* cubic ordered KBr0.75Cl0.25 (space group #221): r2SCAN+rVV10 shifted to the HSE06 gap static refractive index n(0) 1.59, high-frequency dielectric constant 2.54, refractive index n (λ = 589 nm) 1.62, Abbe number (νd) 41, photon energy at which the direct absorption coefficient reaches 1 μm⁻¹ 5.86 eV, theoretical E_onset − Eg 0.01 eV
* monoclinic NpAc2Na3Te6 (space group #12): r2SCAN+rVV10 shifted to the HSE06 gap static refractive index n(0) 2.48, high-frequency dielectric constant 6.16, refractive index n (λ = 589 nm) 2.75, optical birefringence (λ → ∞) 0.153, refractive-index anisotropy at 589 nm 0.299, photon energy at which the direct absorption coefficient reaches 1 μm⁻¹ 2.30 eV